First-principles data

zircon-type lutetium phosphate (space group No. 141) by r2SCAN, quasi-harmonic to first order => thermal expansion coefficient along the c axis at room temperature calculated with r2SCAN 5.2 ppm/K [observed: linear thermal expansion coefficient 7.25 10⁻⁶/K (zircon, along c, 298 to 1273 K, high-temperature XRD)]
hexagonal thulium iridium boride (TmIr3B2) (space group No. 191) by r2SCAN, quasi-harmonic to first order => thermal expansion coefficient along the c axis at room temperature calculated with r2SCAN 15.9 ppm/K
orthorhombic RbAl3P6O20 (space group No. 20) by r2SCAN, quasi-harmonic to first order => thermal expansion coefficient along the c axis at room temperature calculated with r2SCAN 5.2 ppm/K